First-principles data

Task: estimate the MACE-MPA-0 (machine-learned potential) result for MnPd5 (P4/mmm) (remark: not the ground state; without LO-TO splitting).
Answer: top zone-centre optical mode 228 cm-1